- 4H-SnS2, holes in the valence band: r2SCAN + SOC largest ratio of power factor to scattering time at 300 K 26 ×10¹⁰ W/(m K² s), largest ratio of power factor to scattering time at 600 K 63 ×10¹⁰ W/(m K² s), largest ratio of power factor to scattering time at 900 K 90 ×10¹⁰ W/(m K² s)
- ZnP2 [Pna21, #33], holes in the valence band: r2SCAN + SOC largest ratio of power factor to scattering time at 300 K 27 ×10¹⁰ W/(m K² s), largest ratio of power factor to scattering time at 600 K 72 ×10¹⁰ W/(m K² s), largest ratio of power factor to scattering time at 900 K 98 ×10¹⁰ W/(m K² s)